Computed values

Calculations on CoAuGeSi (Pmn21) (-3.6% biaxial strain in the (010) plane, other dimensions held) with PBEsol yield a computed band gap of 0.00 eV.
With PBEsol, we obtain for CoNiSi4 (P4/mmm) (-2% uniaxial strain along [001]) a computed band gap of 0.00 eV.
With HSE06@PBE, we obtain for PbO (Pmn21) a computed band gap of 2.66 eV. In experiments on PbO (phase not stated), the band gap is 2.76 eV.
Calculations on AlCu3 (Pmm2) (on the lattice of NiCu3) with rSCAN yield a computed band gap of 0.00 eV.
Calculations on a nanosheet of GaS (+2.4% biaxial strain in its plane) with HSEsol yield a computed band gap of 2.69 eV.
With LDA, we obtain for CuInBr4 (P3m1) a computed band gap of 0.00 eV.
With LAK, we obtain for Nb2VN3 (C2/m) (+3% biaxial strain in the (001) plane) a computed band gap of 0.00 eV.
Calculations on BiSbO4 (P-4m2) (at 8 GPa) with PBE+D3 yield a computed band gap of 0.00 eV.